According to optB86b-vdW, a neutral Rh vacancy (VRh) (site 1 of 3) in As3InRh4Sr2 (P-4m2) (vs. pure elements, 30 atoms/cell) (remark: doubtful: it includes the strain energy of another functional's geometry) has a formation energy of 1.0 eV.